First-principles data

PBE perturbation theory gives TON-type SiO2 with 4 CF2 bridges a refractive index (RI) of 1.489.
r2SCAN, of the electrons alone, at long wavelengths gives double perovskite Ba₂LuTaO₆ a RI of 2.085 and a birefringence magnitude of 0.000.
The DFT code (rVV10) predicts that magnesium zeolitic imidazolate framework with the CN group in the 2-position and nitrogen in the 4,5-positions has a refractive index (RI) of 1.260 and a volumetric mass density of 0.761 g cm⁻³.
PBE-D3 predicts that Cd ZIF with Br at position 2 and F at 4 and 5 has a refractive index (RI) of 1.345, a DC dielectric constant of 2.21 and a volumetric mass density of 1.60 g cm⁻³.
PBE-D4 predicts that the SiGeO₄ ITW framework with CF₂ at 1 bridging sites has a refractive index (RI) of 1.524, a DC dielectric constant of 4.24 and a volumetric mass density of 2.61 g cm⁻³.